DFT results

According to r2SCAN, Ru2TaZrBa4O12 (R-3m, no. 166) (-0.5% (0001) biaxial strain) has a net magnetization of 0.15 μ_B/atom.
At the PBEsol level, Zn6NiCoRh4 (I4/mmm, no. 139) shows a net magnetization of 0.06 μ_B/atom.
At the AM05 level, HfFe2Pd9 (P4/mmm) (+2% biaxial strain in the (110) plane) shows a net magnetization of 0.72 μ_B/atom.
According to LDA+SOC, neptunium dodecaboride (Fm-3m, no. 225) has a net magnetization of 0.00 μ_B/atom.